Computed values

a-InGaO (In:Ga = 2:1), O atom (bonded to 3 In; 3.65 Å from the defect) at an O vacancy (charge 0; the missing O was bonded to 2 In and 1 Ga; nearest metals In at 1.7 Å, Ga at 1.9 Å, In at 2.4 Å, In at 3.4 Å and In at 3.4 Å)
functional: r²SCAN
remark: not checked against measurements; a learned potential made the glass; it may ionize in a larger cell; with the core hole its sign may differ
O 1s binding energy shift in the initial-state approximation, relative to the O mean in the pristine film: -0.42 eV
initial-state chemical shift of the O 1s XPS binding energy from the same atom's defect-free value: -0.06 eV

monoclinic ZrO2 (P21/c), Ca on Zr's site next to a vacancy of O, charge +1, spin 1/2, on the O site with 3 Zr at a mean 2.09 Å, about C1 symmetry, nucleus: Ca with 6 O at 2.21 to 2.33 Å, part of the defect, 2.27 Å from the atom with the most spin
functional: PBEsol on HSE06 geometries
remark: this charge is never the stable one; the isotropic part lacks core polarization
⁴³Ca Fermi contact coupling: 2.01 MHz
anisotropic ⁴³Ca hyperfine constant b (A∥ = a + 2b): -0.48 MHz

4H-carborundum (P6₃mc), S dopant on a C site neighboring interstitial N, hexagonal C site, spin moment 1 μB in charge state 0 and 0 μB in charge state -1, metastable in charge state 0
functional: HISS + one-dimensional multiphonon theory with HSE06 coupling
remark: one charge is never the lowest (negative U); such values missed their lab check badly, and real capture can be far faster
electron capture cross section by direct multiphonon emission at 300 K for the defect in charge state 0: 3e-19 cm²

aqueous-phase reaction of HF₂⁻ with Si(SiH₃)F₂-SiH₃ (Si cluster model) that breaks the Si-Si bond, associative attack at 1 molar etchant, with 2 more water molecules included explicitly
functional: LC-ωPBE-D3(BJ)/SMD//B3LYP-D4
remark: this method missed its lab check
reactant-complex free energy at 25 °C, referenced to the free reactants: 22.9 kJ/mol
free energy of intermediate 1 (adduct) at 25 °C with respect to the separated reactants: 1.5 kJ/mol
G_rel of the second TS (Si–Si bond rupture, 25 °C, zero at the isolated reactants): 77.6 kJ/mol
Gibbs energy of the 2nd intermediate with respect to the infinitely separated reactants at 25 °C (bond ruptured, new group attached to the centre): 73.6 kJ/mol
ΔG of the product complex vs. separated reactants (25 °C): -124.2 kJ/mol

S_O near the interface of monolayer MoS₂ capped with amorphous HfO₂, 1.4 Å into the amorphous HfO2 from interface 2, at a site bonded to 3 Hf, Fermi level at the VBM of monolayer MoS2, against orthorhombic S8 and O2 molecules
functional: HISS
remark: one site in one model; includes a wider rearrangement of the stack; not converged with the cell's size; an unsure charge correction; not checked against measurements
formation energy (q = +6): -3.25 eV
formation energy (q = +5): -2.81 eV

pre-reaction complex of the gas-phase protonolysis Zr(N(CH₃)₂)4 + CH₃OH → Zr(N(CH₃)₂)3(CH₃O) + HN(CH₃)₂, singlet spin state
functional: ωB97X-D3(BJ)
S − S(separated reactants) at 298 K and 1 bar: -163.0 J/(mol K)
Hirshfeld group charge Q of the atoms originating from the first reactant: -0.20 e

bare α-Al2O3(1-102), etch step CH3F(g) → CH3 (on 1 O) + F (on 1 Al) (CH3F breaking its C-F bond), 1.22 nm² cell
functional: r2SCAN+rVV10
scissile F–C bond length in the transition structure: 2.00 Å
lower bound on the imaginary frequency of the transition state: 526 cm-1

PH2 adsorbed on Al-terminated Ni2Al3(10-11)
functional: optB88-vdW//rev-vdW-DF2
remark: the same calculation in rev-vdW-DF2 missed its lab check
formation energy w.r.t. PH₃(g) + H₂(g): -1.46 eV

the reactant complex of the gas-phase protolysis HfI4 + CH3C(O)OH → Hf(CH3C(O)O)I3 + HI, singlet
functional: ωB97M-V//ωB97X-D3(BJ)
remark: not checked against measurements
relative enthalpy ΔH at 298 K (isolated reactants taken as zero): -84.5 kJ/mol

first transition state in the aqueous cleavage of the Si-Si bond of SiH(NH2)2-SiH3 (a cluster model of silicon-rich nitride) by F⁻, 3 further explicit waters, etchant at 1 mol/L, associative path; at this point: Si-F forms
functional: ωB97M-V/SMD//B3LYP-D4
Si-Si WBO (bond to leaving group): 0.92
intrinsic atomic orbital (IAO) charge on the Si center: 1.11 e
IAO partial charge of the leaving silicon atom: 0.32 e
Wiberg bond order of the Si–F bond being formed: 0.17

gas-phase abstraction Rh(MeCp)(chd) + Br → Rh(cyclo[C(CH2)CHCHCHCH])(chd) + HBr, chd: 1,3-cyclohexadiene
functional: ωB97X-D3(BJ)
ΔS_rxn at 298 K and 1 bar: 25.8 J/(mol K)
ΔZPVE from reactants to products: -20.3 kJ/mol

rocksalt MgO with 2 Zr_Mg and 2 V_Mg per 16 f.u., lowest-energy arrangement identified, zero stress, space group C2/m
functional: r2SCAN+rVV10
remark: not checked against measurements
Zr effective coordination number: 5.5
largest deviation of Zr from its ideal lattice site: 0.24 Å
largest deviation of O from its ideal lattice site: 0.22 Å

TS1 for Si–N bond cleavage in Si(OH)₃–NHSi(OH)₃ (silicon nitride cluster model) by H₂F₃⁻ in water, 3 further explicit waters, etchant at 1 mol/L, associative path; at this point: Si-F forms and H transfer
functional: B3LYP-D4/C-PCM
length of the Si–N bond to the leaving group: 1.830 Å
magnitude of the unstable-mode frequency: 156 cm-1
forming Si–F bond distance: 2.377 Å
attack angle relative to the bond to the leaving group: 175 degrees

Nb/GaSe monolayer with one upper-face Se monovacancy (one Nb atom, no substrate)
functional: RPBE on r2SCAN+rVV10 geometries
remark: the same calculation in r2SCAN+rVV10 missed its lab check
−ΔE_ads at the most stable site, relative to the free atom: 5.23 eV
transition-state energy for penetration relative to the free atom: -1.71 eV
ΔE_min (ref. adatom on pristine sheet): -4.17 eV
relative energy of the pass-through transition state (zero: adatom on pristine sheet): -0.65 eV

wurtzite gallium mononitride (P6₃mc), Mn dopant on a Ga site neighboring a Zn dopant on a Ga site, charge 0, spin 3/2, about Cs symmetry, nucleus: Zn with 4 N at 2.00 to 2.13 Å, part of the defect, 3.2 Å from the atom with the most spin
functional: PBEsol on HSE06 geometries
remark: the isotropic part lacks core polarization
isotropic part of the zinc-67 hyperfine coupling: 2.71 MHz
Zn-67 anisotropic HFCC A_dip (A∥ = A_iso + 2A_dip): -0.08 MHz

gas-phase allyl–chloride exchange CpMo(CO)2(allyl) + TiCl₄ → CpMo(CO)2Cl + Ti(CH₂CHCH₂)Cl₃
functional: PBE0-D3(BJ)//ωB97X-D3(BJ)
remark: not checked against measurements
enthalpy of the singlet transition state for step 2 of 2 relative to the separated reactants at 298 K: 150.9 kJ/mol

tetragonal P42/nmc phase of ZrO₂ with Sr on 3.12% of the cation sublattice, 1.56% of O sites vacant for charge compensation and a further 3.12% vacant without compensation, fully relaxed, single Zr₃₁SrO₆₁ SQS
functional: r2SCAN+rVV10
remark: not checked against measurements
average high-frequency dielectric constant ε∞: 5.42

amorphous HfF4, ligand transfer F* + In(CH3)3 → CH3* + InF(CH3)2, which hands CH3 to a top Hf atom (originally bonded to 6 F), 1.39 nm² cell
functional: r2SCAN+rVV10
remark: one site of one small amorphous model
zero-point correction to the adsorption energy before reaction: 0.08 eV
ZPVE correction to ΔE_rxn (separated products relative to separated reactants): -0.02 eV

zircon-type hafnium(IV) silicate, N dopant on an O site neighboring an Y dopant on a Hf site, lowest formation energy configuration for each q
functional: HSE
remark: the pair may not be bound; not checked against measurements
relaxation volume for q = -1, EF at the VBM: 11.6 Å^3
defect relaxation volume in charge state -1 at EF = E_CBM: 7.7 Å^3

clean Si(111)-2×2 with adatoms, reaction GeH3CH3(g) → GeH2CH3* + H* (dissociative adsorption; GeH2CH3 goes to the Si rest atom and H to the Si adatom) at an adatom and the nearest rest atom (bare Si and bare Si), 1.54 nm² cell
functional: r2SCAN+rVV10
remark: not checked against measurements
E_ads before reaction (negative = bound): -0.33 eV
reaction energy ΔE, separated reactants → product: -2.13 eV

IrO₂ (iridium(IV) oxide) (P4₂/mnm), Bi dopant on an Ir site, Δμi ≤ 0 and vacancy E_f ≥ 0 as the only bounds on the rich limits, no limits from other compounds
functional: PBEsol on r2SCAN geometries
remark: not checked against measurements
solution energy of Bi under Ir-rich conditions, relative to bulk Bi: 0.82 eV
solution energy of Bi under O-rich conditions, relative to bulk Bi: -1.84 eV

bare Pt(111), C atom (bonded to 3 F and C; C-F 1.34 Å, C-C 1.53 Å) of intact adsorbed hexafluoroacetylacetone (enol), coverage 0.94 per nm²
functional: RPBE ΔSCF on r2SCAN+rVV10 geometries
remark: not checked against measurements
core-level C 1s binding-energy shift (relative to C bonded to 3 F and C in gaseous Hhfac, 1.34, 1.34, 1.34 and 1.52 Å from its heavy neighbours, after adding the adsorbate-free surface's work function): -2.01 eV

a-InZnO (In:Zn = 1:5), O atom (neighbours Zn at 1.90 Å (which has 3 O), Zn at 1.92 Å (3 O), Zn at 1.98 Å (4 O), Zn at 2.01 Å (4 O); 3.5 Å from the defect) at an O vacancy holding one H (charge +1; as H on metal; the missing O was bonded to 1 In and 3 Zn; nearest metals In at 2.0 Å, Zn at 2.1 Å, Zn at 2.3 Å, Zn at 3.1 Å and Zn at 3.2 Å)
functional: LAK ΔSCF on r2SCAN geometries
remark: not checked against measurements; a learned potential made the glass; without the cell's charged background, about 0.2 eV higher per unit of positive charge
O 1s core-level binding energy shift relative to the O average in the defect-free film: 0.60 eV

bond-breaking step CH₃CH₂I* → C₂H₅* + iodine adatom on molybdenum (110) with a preadsorbed CH₂CHCH₂ density of 2.7 nm⁻², A = 1.12 nm²
functional: rev-vdW-DF2
remark: not checked against measurements
reaction energy for separately adsorbed reactants and products: -2.00 eV